amorphous-phase InGaZnO4, In atom (neighbours O at 2.09, 2.12, 2.13, 2.18 and 2.27 Å; nearest metal Ga at 3.06 Å; 4.82 Å from the defect) at an O vacancy (charge +1; the missing O was bonded to 3 In and 1 Zn; nearest metals In at 1.8 Å, Zn at 1.9 Å, In at 2.5 Å, In at 2.6 Å and Ga at 3.5 Å) by LAK on r²SCAN geometries (remark: not checked against measurements; a learned potential made the glass; the isotropic part lacks core polarization; this form is never the stable one in HSE06) → ¹¹⁵In hyperfine tensor average (Axx + Ayy + Azz)/3 39.0 MHz, principal ¹¹⁵In hyperfine coupling constant of least magnitude 37.4 MHz, intermediate-magnitude principal value of the ¹¹⁵In hyperfine tensor 37.7 MHz, ¹¹⁵In hyperfine interaction along the principal axis of strongest coupling 42.0 MHz